{"formula": "ordered In0.2Ga0.8P", "sg": "R3m", "case": "(11-20) surface plane, film thickness 3.9 Å", "xc": "r2SCAN", "specific surface energy [J/m^2]": 0.65}
{"formula": "Mg3HfNi4", "sg": "P4/mmm", "case": "(110) surface plane, film thickness 10.9 Å", "xc": "MACE-MPA-0 (machine-learned potential)", "specific surface energy [J/m^2]": 1.26}
{"formula": "AgCu4Al2", "sg": "I4/mmm", "case": "(100) surface plane, film thickness 6.0 Å", "xc": "r2SCAN", "remark": "doubtful: the cells may differ in a second way, such as a distortion that only some of them made, so their differences needn't come from the stated change", "specific surface energy [J/m^2]": 1.64}
{"formula": "BaNiAuP", "sg": "P4/nmm", "case": "(100) surface plane, film thickness 5.8 Å", "xc": "PBEsol", "specific surface energy [J/m^2]": 0.94}